Simulation summary

Q: What does r2SCAN with HSE06 band edges give for the point defect F_i in Ag2PO3F (silver monofluorophosphate) (space group No. 15) (remark: further charges may be stable)?
A: The (0/-) level relative to the valence band maximum is 1.47 eV and the (0/-) level's depth below the conduction band minimum is 1.21 eV.

Q: What does DFT-HSE06 give for interstitial H in Ca2Ge3O8 (space group C2/m)?
A: The (+/-) level relative to the valence band maximum is 4.35 eV and the (+/-) level's depth below the conduction band minimum is 0.71 eV.